{"compound": "TiNi2Cu", "space_group": "I4/mmm, no. 139", "method": "DFT-r2SCAN", "magnitude of CQ(Ni) [MHz]": 0.387, "highest nuclear quadrupole resonance frequency of nickel [MHz]": 0.194, "electric field gradient Vzz at Cu [×10²¹ V/m²]": -4.09, "η of the EFG at Cu": 0.00, "magnitude of CQ(Cu) [MHz]": 21.8, "highest nuclear quadrupole resonance frequency of copper [MHz]": 10.9}